Computed values

[r2SCAN meta-GGA] calcium rhodium oxide (CaRh2O6) (#162) (remark: doubtful): mean atomic volume = 12.6 Å^3/atom
[MACE-MPA-0 (machine-learned potential)] Pt2P3N (P21): mean atomic volume = 14.5 Å^3/atom